When RbWMo2S3 in Pm is calculated with r2SCAN+rVV10, the K0 is 42 GPa.
When RbCoF4 in P4/mbm is calculated with r2SCAN+U fit to orders, the magnon bandwidth W from a fit to the energies of magnetic configurations is 44 meV, the Curie-Weiss temperature from energy mapping is -343 K, the magnon velocity from energy mapping is 17.7 km/s and the Néel temperature in the mean-field approximation from a fit to the energies of magnetic configurations is 341 K.
We ran r2SCAN+rVV10 on La₃Ag₃Sb₄ (lanthanum silver antimonide) in I4̄3d and found that its magnetic moment per atom is 0.0 Bohr magnetons per atom.
We ran r2SCAN on Ni₂CuIn₄Ga intermetallic in R3̄m (ISPIN = 1) and found that its ΔHf is -0.2 eV/atom.